r2SCAN gives a Ga atom (neighbours O at 1.84, 1.85 and 1.88 Å; H at 1.52 Å; nearest metal In at 2.94 Å; 1.52 Å from the defect) at an O vacancy with one H 3.7 Å away (charge -1; as H on metal; the missing O was bonded to 2 Ga and 1 Zn; the metals nearest to the vacant site are Zn at 1.4 Å, In at 1.9 Å, Zn at 2.3 Å, Ga at 3.0 Å and Zn at 3.3 Å) in amorphous In-Ga-Zn oxide (In:Ga:Zn = 1:1:2) (remark: not checked against measurements; a learned potential made the glass; metals trap two of the electrons, and in HSE06 such forms are almost never as stable as charge +1; without the cell's charged background, about 0.2 eV higher per unit of positive charge; with the core hole its sign may differ) an initial-state Ga 1s binding-energy shift (relative to its element's mean in the defect-free film) of 0.27 eV and an initial-state Ga 1s binding-energy shift (relative to the same atom without the defect) of 0.23 eV.
PBEsol on HSE06 geometries gives Al on Si's site next to Ti on Hf's site in HfSiO4 in I41/amd (charge +1, spin 1, about C1 symmetry) a net spin on all the Al atoms of -0.01 electrons, a net spin on all the Hf atoms of -0.02 electrons, a net spin on all the O atoms of 2.06 electrons, a net spin on all the Si atoms of -0.01 electrons and a net spin on all the Ti atoms of -0.03 electrons.
r2SCAN predicts that a complex of Ta at the Hf position and Sn at the Hf position (TaHf–SnHf) in m-HfO2 (minimum-energy configuration at every charge state) (remark: not checked against measurements) has a lowest principal value of the elastic dipole (positive if it expands the crystal) (charge -1, Fermi level at the valence band top) of 9.6 eV, a middle principal value of the elastic dipole (positive if it expands the crystal) (charge -1, Fermi level at the valence band top) of 13.5 eV and a highest principal value of the elastic dipole (positive if it expands the crystal) (charge -1, Fermi level at the valence band top) of 16.2 eV.
r2SCAN gives interstitial oxygen near the interface between amorphous Al2O3 and the underlying amorphous SiO2 (located 0.5 Å inside the amorphous Al2O3 layer from interface 2, coordinated by 1 O + 1 Si at charge +1 and by 1 Al + 1 Si at charge -2) (remark: one site in one model; the defect moves or rebonds away from this site; the same calculation in HSE06 missed its lab check) a transition level above valence band of amorphous Al2O3 (-1/-2) of 1.41 eV.
optB86b-vdW on r2SCAN geometries predicts that Sc diffusion via vacancies in tetragonal Nb4N3 in No. 139 (substituting for Nb, as a complex with a vacant Nb site) (remark: not checked against measurements; activation energies built on it missed their lab check) has a migration barrier (within the (001) plane) of 3.72 eV, a upper bound on the migration barrier (in all three dimensions) of 4.48 eV and a top of the highest hop in which the guest moves (above the lowest guest-vacancy pair) of 3.72 eV.
r2SCAN on a learned potential's geometries predicts that an excess boron atom in a-Ti35Al15N50 (mean value for the set of cells) (remark: a learned potential made the glass; too high, as those sites weren't relaxed in DFT) has a median energy of its other sites above the most stable of 2.82 eV.
RPBE//rev-vdW-DF2 gives the reaction Pt(CH3)2(CO)2* → Pt(CH2)(CH3)(CO)2* + H* on Si-terminated PtSi(011) (axes b < a < c) precovered with 2.5 H per nm² (1.58 nm² cell) (remark: it may split as it lands) an activation barrier from the adsorbed reactant of 1.51 eV.
HSE06 gives N on C's site next to N on C's site in C in Fd-3m (charge +1, spin 1/2, about D3d symmetry, nucleus: C with 4 C at 1.53 to 1.55 Å, 2.51 Å from the atom with the most spin, mean of 12 alike) a principal ¹³C hyperfine value (smallest in size) of 3.36 MHz, a principal ¹³C hyperfine value (middle in size) of 3.38 MHz, a principal ¹³C hyperfine value (largest in size) of 6.01 MHz and a core-polarization part of the isotropic ¹³C hyperfine coupling of -0.28 MHz.
B3LYP-D4/C-PCM predicts that the second transition state in the aqueous cleavage of the Si-O bond of Si(CH3)2-O in the ring Si(CH3)2O(SiH2O) (a cluster model of a low-k organosilicate) by water (helped by H3PO4) (3 further explicit waters, etchant at 1 mol/L, associative path; at this point: Si-O breaks and 2 H transfers) has a Si-O distance (bond to the leaving group) of 2.140 Å and a magnitude of the imaginary frequency of 144 cm-1.
RPBE//rev-vdW-DF2 predicts that the reaction Ru(PhEt)(chd)* → Ru(PhEt)* + chd* on Ru(10-15) precovered with 5.9 O per nm² (1.69 nm² cell, PhEt: ethylbenzene, chd: 1,3-cyclohexadiene) (remark: a bond is so stretched that an adsorbate may be little more than its pieces; the layer rearranges into a higher form than its reference, and a lower one may exist; the barrier may be far too high, as the path may not begin at the reactant's lowest pose; the search may have missed a lower arrangement of the layer; only an estimate, as no saddle converged; the reactant is unbound in this method, so this means little) has an activation barrier from the adsorbed reactant of 0.08 eV.
r2SCAN ΔSCF on r2SCAN+rVV10 geometries predicts that an N atom (bonded to 2 C and Zr, and to Al of the surface) of intact adsorbed ZrCp(NMe2)3 on amorphous Al2O3 surface at a coverage of 7.2 OH per nm² (surface coverage 0.45 nm⁻²) (remark: not checked against measurements; one small patch, and a learned potential made the glass; the surface is metastable, as it has a lower form; at best metastable, as a reacted form is lower; a bond of the surface opens) has a core-level N 1s binding-energy shift (relative to N bonded to 2 C and Zr in gaseous ZrCp(NMe2)3, a mean over 3 such atoms) of 0.78 eV, an initial-state part of the N 1s shift (relative to N bonded to 2 C and Zr in gaseous ZrCp(NMe2)3, a mean over 3 such atoms) of 1.31 eV and a final-state (screening) part of the N 1s shift (relative to N bonded to 2 C and Zr in gaseous ZrCp(NMe2)3, a mean over 3 such atoms) of -0.53 eV.
PBEsol (partly with r2SCAN force constants) + T-matrix and Boltzmann transport predicts that H at the P position (HP) in zincblende BP (q = +2, H relaxed off-site, no electron–phonon scattering, defect density 1e20 cm⁻³, T = 300 K, relaxation time approximation) (remark: the same calculation in r2SCAN missed its lab check on dopants that give free carriers; from a small supercell, whose images affect the defect strongly) has a phonon frequency (below which 50% of the heat is carried) of 2.7 THz and a phonon mean free path (below which 50% of the heat is carried) of 690 nm.
r2SCAN+rVV10 predicts that a 2-atom cobalt cluster adsorbed on the (2×1)-reconstructed Si(100) surface passivated by one OH and one H per dimer, with all OH aligned on one side of the row (minimum-energy geometry found, adsorbate–surface reaction allowed) (remark: an atom lies within the surface; it reacts with the surface, and a lower structure may well be missing) has a shortest Co-Co distance within the cluster of 2.61 Å, a shortest distance to a surface H atom of 1.73 Å, a net Bader charge on the cluster of -0.64 e, a net Hirshfeld spin moment on the cluster of 1.8 μB and an adhesion energy against the free cluster frozen in this shape (positive if bound) of 5.28 eV.
optB88-vdW//rev-vdW-DF2 predicts that the elementary step Al(CH3)2Cl* → Al(CH3)Cl* + CH3* on CoAl(110) (Al/Co termination) precovered with 6.6 CO per nm² (surface cell area 0.91 nm²) (remark: the same calculation in rev-vdW-DF2 missed its lab check on clean surfaces' barriers; the saddle has no imaginary mode on a rigid slab; the layer rearranges into a higher form than its reference, and a lower one may exist) has an activation barrier from the adsorbed reactant of 0.40 eV and an energy of the transition state relative to the gas-phase reactant of -0.76 eV.
HSE06 gives Mn on Ga's site next to Si on Ga's site in wurtzite GaN in P63mc (charge 0, spin 5/2, about Cs symmetry, nucleus: Ga with 4 N at 1.91 to 1.96 Å, 3.18 Å from the atom with the most spin) a quadrupole coupling eQVzz/h of ⁶⁹Ga of -11.1 MHz, a field-gradient asymmetry η of 0.30, a net spin on the atom (in its Voronoi cell) of 0.009 electrons, a net s spin on the atom (in its PAW sphere) of 0.002 electrons, a net p spin on the atom (in its PAW sphere) of 0.003 electrons and a net d spin on the atom (in its PAW sphere) of 0.002 electrons.
r2SCAN on HSE06 geometries gives Sc on Si's site next to interstitial C in 4H-SiC in P63mc (4H polytype, charge 0, spin 1/2, on the quasi-cubic site of Si, about Cs symmetry, nucleus: C with 1 C at 1.29 Å, 1 Si at 1.75 Å and 1 Sc at 2.18 Å, part of the defect, 1.29 Å from the atom with the most spin) a net spin on the atom (in its Voronoi cell) of 0.216 electrons.
rev-vdW-DF2 predicts that atomic hydrogen adsorbed on molybdenum (321) with bromine preadsorbed at 6.3 atoms/nm² (surface cell area 1.11 nm²) (remark: this method missed its lab check on clean surfaces) has a formation energy (against H2(g)) of -0.65 eV and a change in adsorption energy from the clean surface (positive if weaker) of 0.11 eV.
r2SCAN molecular dynamics gives the recoil ejection of N from the surface of clean VN(100) (outward normal impulse on the nitrogen atom, bound to the surface via 5 vanadium neighbors and recessed 0.09 Å from the highest atom, recoil energy 8.088 eV, one trajectory in a 0.67 nm² cell at 0 K) a kinetic energy of the N along the normal (at 5.2 fs) of 7.20 eV, a kinetic energy of the N along the normal (at 10.95 fs) of 5.23 eV, a kinetic energy of the N along the normal (at 16.74 fs) of 3.25 eV, a kinetic energy of the N along the normal (at 26.14 fs) of 1.57 eV, a kinetic energy of the N along the normal (at 39.63 fs) of 0.82 eV and a kinetic energy of the N along the normal (at 56.33 fs) of 0.54 eV.
r2SCAN+rVV10 predicts that an isolated Pt adatom at the B-type step (triangular microfacet) on Ti(0001) (remark: this method missed its lab check on barriers) has a hopping barrier along the step's foot of 0.162 eV, a barrier for descending the step by a hop, from its upper edge of 1.376 eV and a barrier for descending the step by exchange, from its upper edge of 0.331 eV.
transition-state theory on rev-vdW-DF2//r2SCAN+rVV10 gives the reaction O-InCl2* + Sb(SiMe3)3 → O-InCl(Sb(SiMe3)2)* + SiMe3Cl (ligand swap with a co-reactant; following O-H* + InCl3 → O-InCl2* + HCl; the grafted In is bonded to one O and one OH of the surface) on α-cristobalite SiO2(101) with 4.9 single Si-OH groups per nm² (1.63 nm² surface cell) (remark: not checked against measurements) a log10 of the rate constant of crossing the barrier in s⁻¹ (from the adsorbed state, 100 °C) of -1.1, a log10 of the rate constant of crossing the barrier in s⁻¹ (from the adsorbed state, 200 °C) of 1.8, a log10 of the rate constant of crossing the barrier in s⁻¹ (from the adsorbed state, 300 °C) of 3.6 and a log10 of the rate constant of crossing the barrier in s⁻¹ (from the adsorbed state, 400 °C) of 4.9.
r2SCAN+rVV10 predicts that a single Al atom adsorbed on the Cu(110) surface at a biaxial tensile strain of 3% (remark: not checked against measurements; the adatom is metastable, as it's lower once it enters or rearranges the surface) has a hopping diffusion barrier in the easiest direction of 0.162 eV, a hopping diffusion barrier in the second easiest direction of 1.127 eV and a barrier for exchange with a surface atom of 0.194 eV.
HSE06 predicts that a complex of N at the As position and Cu at the Ga position (NAs–CuGa) in GaAs (minimum-energy configuration at every charge state) has a relaxation volume (charge -2, Fermi level at the valence band top) of -32.8 Å³, a relaxation volume (charge -2, Fermi level at the conduction band bottom) of -70.6 Å³, a slope of the formation energy with tensile biaxial strain in the (001) plane (charge -2, Fermi level at the valence band top) of 170 meV/%, a slope of the formation energy with tensile strain under uniaxial stress along [110] (charge -2, Fermi level at the valence band top, minimum over orientations) of 74 meV/% and a slope of the formation energy with tensile strain under uniaxial stress along [110] (charge -2, Fermi level at the valence band top, maximum over orientations) of 92 meV/%.
r2SCAN+rVV10 predicts that the band of the bend of OH bonded to Ga (one mode per cell) at the reacting site after the step O-SiH2(NHtBu)* + H2O → O-SiH2(OH)* + tBuNH2 (earlier: SiH2(NHtBu)2 binds at O-H and loses NHtBu as tBuNH2) on amorphous InGaZnO4 with 6.9 OH per nm² (1.2 nm² cell) (remark: such values missed their lab check in r2SCAN+rVV10; one small patch, and a learned potential made the glass; the product may have lower forms) has a harmonic wavenumber of 851 cm-1.
RPBE//r2SCAN+rVV10 predicts that the etch step *PdF + *F → PdF2(g) (the Pd is an adatom, and takes F from the terrace) on Pd(111) + 1.0 F nm⁻² (terrace) (1.05 nm² surface cell) (remark: not checked against measurements; its electronic state is in doubt) has a reaction energy (to the adsorbed products, before desorption) of -0.82 eV.
optB88-vdW on rev-vdW-DF2 geometries predicts that an ordered monolayer of the alcohol C4H10O (R-OH → RO* + H*, R = butyl, H* on a surface anion) on bare wurtzite ZnO(10-10) (4.47 molecules per nm², 3 per cell) (remark: not checked against measurements; protons moved, so the layer isn't quite the equation's product) has a reaction energy per molecule (from the uncoated surface and the gas, negative if favourable) of -1.81 eV.
HSE06 on r2SCAN geometries predicts that an O atom (bonded to 2 In and 2 Zn; 2.77 Å from the defect) at an O vacancy (charge +2; the missing O was bonded to 2 In and 1 Zn; nearest metals Zn at 2.1 Å, In at 2.4 Å, In at 2.8 Å, Zn at 3.1 Å and Zn at 3.1 Å) in amorphous In-Ga-Zn oxide (In:Ga:Zn = 2:1:3) (remark: such values missed their lab check; a learned potential made the glass; includes a lasting rearrangement of the glass) has a quadrupole coupling C_Q of ¹⁷O of -2.28 MHz.
optB88-vdW//rev-vdW-DF2 gives SiH4 adsorbed on Ru/Si-terminated CsCl-type RuSi(110) precovered with 3.1 PF3 per nm² (surface cell area 0.97 nm²) (remark: the same calculation in rev-vdW-DF2 missed its lab check on clean surfaces) an adsorption energy (negative if bound) of -1.11 eV.
r2SCAN predicts that Sb at the Al position (SbAl) in cubic PtAl2 in No. 225 (remark: not checked against measurements) has a solution energy (against bulk Sb and bulk Al) of 1.02 eV.
r2SCAN gives a vacancy on the O sublattice (VO) in alpha-SnO in No. 129 (M_tot = 0 μ_B at q = +2, M_tot = 1 μ_B at q = +1) (remark: one charge is never the lowest (negative U); the carrier changes its orbital on the way; such barriers missed their lab check, and real ones can be far lower) a classical capture barrier from the configuration-coordinate curves (electron capture at charge +2) of 0.05 eV and a classical capture barrier from the configuration-coordinate curves (hole capture at charge +1) of 0.11 eV.
PBEsol ΔSCF on r2SCAN+rVV10 geometries predicts that a surface Ge atom (bonded to 3 Si, and to Hf of the adsorbate; 0.2 Å below the adsorbate-free surface's top heavy atom) beside reacted HfCp(NMe2)3 (split into C9H17HfN2 (on Ge) and C2H6N (on Si)) on buckled-dimer Si0.5Ge0.5(100)p(2×2) surface without adsorbates (surface coverage 0.82 nm⁻²) (remark: its lab check passed, but had no case like this; one random arrangement of the alloy; a 3p hole stands in for the 3d one; other products may be lower) has a core-level Ge 3d5/2 binding energy (from the vacuum level of the adsorbate-free surface, calibrated to one measured line) of 33.57 eV and a core-level Ge 3d5/2 binding-energy shift (relative to the substrate's own line) of -0.36 eV.
r2SCAN gives an O atom (bonded to 3 Ga; 2.72 Å from the defect) at interstitial H (charge -1; as H on metal; nearest metals Ga at 1.5 Å, Ga at 2.2 Å, Ga at 2.7 Å, Ga at 2.8 Å and Ga at 2.9 Å) in Ga2O3 (amorphous) (remark: not checked against measurements; a learned potential made the glass; usually not the lowest form at this charge; without the cell's charged background, about 0.2 eV higher per unit of positive charge; with the core hole its sign may differ) an initial-state O 1s binding-energy shift (relative to its element's mean in the defect-free film) of 0.71 eV and an initial-state O 1s binding-energy shift (relative to the same atom without the defect) of 0.03 eV.
HSE06 on r2SCAN geometries gives a Ga atom (bonded to 5 O at 1.88 to 2.06 Å) in In-Ga-O in the amorphous phase (In:Ga at. ratio 1:2) (melt-quench model no. 7, without defects) (remark: such values missed their lab check; a learned potential made the glass) a quadrupole coupling C_Q of ⁷¹Ga of 16.0 MHz.